Compound & Space group & Case & Method & Remark & Formation energy per atom [eV/atom] \\
\hline
Ba₂Mg₆Ge₃ & P6̄2m & - & HSE06 & doubtful: it includes the strain energy of another functional's geometry & -0.38 \\
Ta₂Te₈ICl & P1 & - & rev-vdW-DF2 & - & -0.36 \\
Ba₂ZnSi₂O₇ & C2/c & - & HSE06 & - & -2.87 \\
YAuBi₂ & P4/nmm & - & r2SCAN & doubtful: it includes the strain energy of another functional's geometry & -0.56 \\
Ba₂Y₂LiCuSe₆ & Pm & - & PET-OMAD-S (machine-learned potential) & - & -1.71 \\
Co₅PtNi₂ & Cm & - & PBEsol & - & 0.01 \\
Li₄Sc₃InTe₈ & C2/m & - & PET-OMAD-S (machine-learned potential) & - & -1.00 \\
RhCu₅Al₆ & Cmmm & - & PET-OMat-S (machine-learned potential) & - & -0.35 \\
Y₃RhIn₂Al₃ & P6̄2m & - & LDA & doubtful: it includes the strain energy of another functional's geometry & -0.69 \\
Ba₃SrSnS₅ & Cm & - & LDA & - & -1.89 \\
RaN₂ & C2/c & - & rMS-RPBEl & doubtful: it includes the strain energy of another functional's geometry & -0.21 \\
PtNb₂S₄Se₂ & C2/m & two-dimensional structure, 1 ML & HSE06+D3(BJ) & doubtful: it includes the strain energy of another functional's geometry & -0.82 \\